vanadium gallium silicide (V6GaSi) [Amm2] by r2SCAN → 11 component of the elastic stiffness tensor in Voigt notation 333 GPa, 12 component of the elastic stiffness tensor in Voigt notation 131 GPa, 13 component of the elastic stiffness tensor in Voigt notation 71.3 GPa, 22 component of the elastic stiffness tensor in Voigt notation 278 GPa, 23 component of the elastic stiffness tensor in Voigt notation 111 GPa, 33 component of the elastic stiffness tensor in Voigt notation 324 GPa
NaNi(NO3)2 [R-3] by HSE06 → computed E_g (one spin channel) 4.65 eV